DFT results

compound	symmetry	method	remark	ΔH_mix relative to PbS (Fm3̄m) and HgS (Fm3̄m) [meV per atom]
Hg₃PbS₄	Pm3̄m	WC	doubtful: it includes the strain energy of another functional's geometry	29.38